r2SCAN+rVV10 predicts that the etch step (*O)2SiF2 + HF(g) + HF(g) → (*O)SiF3 + *OH + HF(g) (HF breaking the Si-O back bond, with a second HF as the proton's relay; once the site has reacted with 1 HF) on amorphous SiO2 with 4.1 OH per nm² (at a site where one Si atom starts bonded to F at 1.57, F at 1.58, O at 1.59, O at 1.61 Å, 1.45 nm² cell) (remark: one patch of a glass that a learned potential made; one site of one small amorphous model; the surface is metastable, as it has a lower form) has a new silicon–fluorine bond length in the product of 1.57 Å and a new oxygen–hydrogen bond length in the product of 0.97 Å.
HSE06 predicts that a B interstitial defect (B_i) in 2H-AlN (in the q = +3 charge state) (remark: from a small supercell, whose images affect the defect strongly) has an on-site IFC of B (softest axis) of 16.5 eV/Å², a middle eigenvalue of the on-site force-constant matrix of B of 35.5 eV/Å² and an on-site IFC of B (stiffest axis) of 35.6 eV/Å².
HSE06 predicts that Al on Si's site in Si2N2O [Cmc21] (in its lowest form at each charge) (remark: not checked against measurements) has a (0/−1) CTL above the VBM of 0.76 eV, a pressure coefficient of ε(0/-1) − EV of 12 meV/GPa and a pressure derivative of the (0/-1) level depth below the conduction-band minimum of 46 meV/GPa.
r2SCAN gives Y-doped polar orthorhombic ZrO2 (Pca2₁) with Y on 6.25% of cation sites and charge-compensating vacancies on 1.56% of O sites (ε = 0% (biaxial), (001) film, Zr30Y2O63 SQS supercell, uniform P reversal along the tetragonal-mediated path) (remark: not checked against measurements) a ferroelectric switching barrier of 31.7 meV per formula unit, an energy offset of the reversed-polarization state from the starting state, without dopant migration of 14.2 meV per formula unit and a spontaneous polarisation along c, taken as half the switched charge of 46.2 μC cm⁻².
HSE06 on r2SCAN geometries predicts that an In atom (neighbours O at 2.06, 2.08, 2.14, 2.23, 2.30 and 2.32 Å; nearest metal Zn at 3.01 Å; 4.32 Å from the defect) at an O vacancy holding two H (charge +1; as two H on metals; the missing O was bonded to 4 Zn; nearest metals Zn at 1.8 Å, Zn at 2.1 Å, Zn at 2.5 Å, Zn at 2.8 Å and Ga at 3.4 Å) in a-InGaZnO (In:Ga:Zn = 1:3:6) (remark: a learned potential made the glass; the structure isn't a minimum in HSE06; this method's Ga and In couplings were 30 to 70% too small in two measured radicals; the isotropic part lacks core polarization; this form is never the stable one in HSE06) has a ¹¹⁵In hyperfine tensor average (Axx + Ayy + Azz)/3 of -98.0 MHz, a ¹¹⁵In hyperfine coupling tensor principal component (smallest in magnitude) of -94.0 MHz, a principal ¹¹⁵In hyperfine coupling constant of intermediate magnitude of -100 MHz and a largest-magnitude eigenvalue of the In-115 hyperfine matrix of -101 MHz.
RPBE gives ZnO [No. 186] (wurtzite phase, under pure shear stress on the (10-11) plane in the [-12-10] direction) a shear stress (true) at 1.4% applied shear strain of 0.56 GPa, a shear stress (true) at 3.5% applied shear strain of 1.40 GPa, a shear stress (true) at 7% applied shear strain of 2.76 GPa, a shear stress (true) at 10.5% applied shear strain of 4.06 GPa, a shear stress (true) at 14% applied shear strain of 5.30 GPa and a shear stress (true) at 17.5% applied shear strain of 6.40 GPa.
r2SCAN on HSE06 geometries predicts that a Mn substitutional (MnSi) in diamond cubic Si [No. 227] (charge -1, spin 2, about Cs symmetry, nucleus: Si with 4 Si at 2.33 to 2.36 Å, 3.89 Å from the atom with the most spin, mean of 2 alike) (remark: may be spin-contaminated; the isotropic part lacks core polarization) has a Si-29 contact hyperfine constant of -6.66 MHz and an anisotropic ²⁹Si hyperfine constant b (A∥ = a + 2b) of -0.62 MHz.
r2SCAN ΔSCF on r2SCAN+rVV10 geometries gives a surface Ga atom (bonded to 4 O, and to N of the adsorbate; 2.0 Å below the adsorbate-free surface's top heavy atom) beside intact adsorbed Sn(NMe2)4 on bare amorphous InGaZnO4 (coverage 0.86 per nm²) (remark: its lab check passed, but had no case like this; one small patch, and a learned potential made the glass; its calibration, in a metal, may not carry over) a Ga 2p3/2 binding energy (referenced to the vacuum level of the adsorbate-free surface, calibrated to one measured line) of 1123.16 eV.